## SnO2, sheet
HSE06 results
ionization potential (IP): 9.61 eV

## Al2SeS, sheet
PBE results
ionization potential (IP): 6.02 eV

## nickel oxide NiO₂, atomically thin sheet
PBEsol results
ionization potential (IP): 8.10 eV

## Ge4Te3S, sheet
PBE+rVV10L results
ionization potential (IP): 4.32 eV